Computed values

Task: estimate the r2SCAN+rVV10 result for tetrakis(dimethylamido)titanium adsorbed on amorphous HfO2 with 6.7 OH/nm² (1.19 nm² cell) (remark: includes a rearrangement of the surface; one patch of a glass that a learned potential made).
Answer: shortest titanium–oxygen distance, from the molecule to the surface 2.04 Å, shortest nitrogen–hafnium distance, from the molecule to the surface 2.33 Å, shortest nitrogen–hydrogen distance, from the molecule to the surface 1.78 Å, adsorption-induced elongation of the molecule's longest-stretched Ti-N bond 13 % and net charge of the adsorbed molecule by Bader charge analysis 0.05 e